DFT-PBEsol gives a Zr-for-Ta substitution (site 1 of 3) in Ta$_{3}$NbN$_{4}$ (Pm) (doped with 16.7% zirconium) a density of electronic states g(E) within roughly 0.4 eV on either side of the Fermi level of 0.322 states/eV per atom.

PW91 predicts that a nanosheet of VPt$_{3}$Se$_{8}$ (P$\bar{3}$m1) (thickness of 2 layers) has a density of electronic states g(E) within roughly 0.2 eV on either side of the Fermi level of 0.343 states/eV per atom, a near-E$_{F}$ spin polarization of 71.03 % and a maximum spin magnetic moment on a single atom of 1.428 μB.

DFT-PBEsol predicts that the (110) KNaH$_{2}$ surface (P4/mmm) (12.8 Å slab) has an E$_{vac}$ − E$_{CBM}$ of 1.14 eV.

DFT-PBEsol gives a (110)-oriented slab of indium phosphide (InP) (≈10-Å-thick layer) an E$_{vac}$ − E$_{CBM}$ of 4.19 eV.

DFT (LDA) predicts that Ga3AlN2P2 (Cmm2) has a lattice parameter a of 6.958 Å, a b-axis length of 6.982 Å, a cell parameter along the c axis of 4.900 Å, a calculated density of 4.549 g/cm³, an average nearest-neighbour interatomic distance of 2.054 Å and an average bond length from P to its 4 closest atoms of 2.269 Å.

DFT-PBE gives the (010) Zr$_{2}$Ti$_{2}$NbN$_{5}$ surface (Immm) (8.8 Å slab) a density of electronic states g(E) within roughly 0.2 eV on either side of the Fermi level of 0.394 states/eV per atom.

DFT-r2SCAN gives the (110) chalcopyrite copper gallium sulfide surface (5.6 Å slab) an ionisation energy of 5.65 eV.

DFT (LDA) gives the (10-10) surface of HfZr2N3 (P-3m1) (11.1 Å film) an E$_{vac}$ − E$_{F}$ of 4.01 eV.